Computed values

According to HSE06 hybrid DFT, K<sub>2</sub>SnTe<sub>2</sub> (potassium tin telluride) (Cmc2<sub>1</sub>, No. 36) has a computed band-gap energy of 1.73 eV.
According to HSE06 hybrid DFT, NbCd<sub>7</sub>Sn<sub>8</sub>Sb<sub>8</sub>As<sub>8</sub> (P1, No. 1) has a computed band-gap energy of 0.00 eV.
According to evGW0, BaGeTeO6 (P-6c2) has a computed band-gap energy of 6.17 eV.
According to DD-RSH-CAM, X2-scandium oxyorthosilicate has a computed band-gap energy of 8.33 eV.
According to DFT (PBEsol), Cu<sub>6</sub>ZnGe (copper zinc germanide) (P-6m2, No. 187) has a computed band-gap energy of 0.00 eV.
At the HSE06+D3 level, In<sub>2</sub>BiP (indium bismuth phosphide) (I-42d, No. 122) shows a computed band-gap energy of 0.00 eV.
According to HSE06 hybrid DFT, InGaGeS (I2<sub>1</sub>2<sub>1</sub>2<sub>1</sub>, No. 24) has a computed band-gap energy of 0.91 eV.
At the G0W0 with spin-orbit coupling level, Ba2AgScO4 (P4/mmm) shows a computed band-gap energy of 3.34 eV.